PBEsol on HSE06 geometries gives aluminum on a lattice site neighboring gold on a lattice site in diamond cubic Si (Fd-3m) (charge 0, spin 1, about C3v symmetry, nucleus: Au with 3 Si at 2.42 Å and 1 Al at 2.56 Å, part of the defect and with the most spin) (remark: transition-metal guests' couplings missed their lab check; the ground state is unsure; the orbital term is left out, and may be large) an A<sub>iso</sub>(¹⁹⁷Au) of -16.0 MHz and a ¹⁹⁷Au anisotropic hyperfine coupling b (A<sub>∥</sub> = a + 2b) of -7.85 MHz.